DFT results

[SevenNet-0+D3(BJ) (machine-learned potential)] SbI3Cl7F (space group #1): bulk modulus = 9 GPa